{"compound": "Hf4Co7Ge6", "space_group": "Im-3m, no. 229", "system": "substitutional Pt on the Ge site, 1 in 12", "method": "r2SCAN+SOC", "substitution energy [eV]": 0.61}
{"compound": "W2Ir9Pd", "space_group": "P4/mmm", "system": "Cu substituting for Pd, 1 in 4", "method": "HSE06", "substitution energy [eV]": -0.09}
{"compound": "Ge2Sb4S3Te5", "space_group": "Cm, no. 8", "system": "substitutional Se on the S site (site 1 of 3), 1 in 9", "method": "optB88-vdW", "remark": "doubtful: it includes the strain energy of another functional's geometry", "substitution energy [eV]": 0.22}
{"compound": "Rb3NiO2", "space_group": "P42/mnm", "system": "Co substituting for Ni, 1 in 4", "method": "BEEF-vdW", "remark": "doubtful: it includes the strain energy of another functional's geometry", "substitution energy [eV]": -0.19}
{"compound": "Nb6WIr", "space_group": "Amm2, no. 38", "system": "substitutional Ti on the Nb site (site 1 of 4), 1 in 24", "method": "r2SCAN+SOC", "substitution energy [eV]": 0.15}
{"compound": "NbIr", "space_group": "P4/mmm", "system": "Zr substituting for Ir, 1 in 16", "method": "r²SCAN", "substitution energy [eV]": 1.36}
{"compound": "Cd3Zn4O7", "space_group": "Cm", "system": "Ga substituting for Zn (site 1 of 4), 1 in 12", "method": "HSE06", "remark": "doubtful: it includes the strain energy of another functional's geometry", "substitution energy [eV]": -0.68}
{"compound": "SrCaNI", "space_group": "P-6m2, no. 187", "system": "substitutional Br on the I site (next to 6 Ca), 1 in 8", "method": "MS2", "remark": "doubtful: it includes the strain energy of another functional's geometry", "substitution energy [eV]": -0.74}
{"compound": "stannite-type CZTS", "system": "substitutional Ti on the Sn site, 1 in 5", "method": "HSE06", "substitution energy [eV]": -2.45}
{"compound": "rock-salt gallium telluride", "space_group": "Fm-3m, no. 225", "system": "substitutional B on the Te site, 1 in 16", "method": "mBEEF", "remark": "doubtful: it includes the strain energy of another functional's geometry", "substitution energy [eV]": 2.68}
{"compound": "Ta2Rh5Ni", "space_group": "Pbam, no. 55", "system": "substitutional Fe on the Ni site, 1 in 4", "method": "HSE06", "remark": "doubtful: it includes the strain energy of another functional's geometry", "substitution energy [eV]": -0.85}
{"compound": "In5P2As3", "space_group": "C2, no. 5", "system": "substitutional N on the P site, 1 in 6", "method": "MS0", "remark": "doubtful: it includes the strain energy of another functional's geometry", "substitution energy [eV]": 1.44}
{"compound": "MgFe2O4 (magnesium ferrite)", "space_group": "P2/m, no. 10", "system": "substitutional Ti on the Fe site, 1 in 8", "method": "HSE06", "remark": "doubtful: it includes the strain energy of another functional's geometry", "substitution energy [eV]": -3.86}
{"compound": "Hf3Cu4Si2", "space_group": "P-62m", "system": "Ni substituting for Cu (12-fold site), 1 in 12", "method": "HSE06", "substitution energy [eV]": -0.45}
{"compound": "stibnite antimony trisulfide", "system": "substitutional Si on the Sb site (3-fold site), 1 in 16", "method": "BEEF-vdW", "remark": "doubtful: it includes the strain energy of another functional's geometry", "substitution energy [eV]": 0.49}
{"compound": "mitrofanovite Pt3Te4", "space_group": "R-3m, no. 166", "system": "substitutional Al on the Pt site (next to 3 Pt and 3 Te), 1 in 12", "method": "PBEsol", "substitution energy [eV]": 0.32}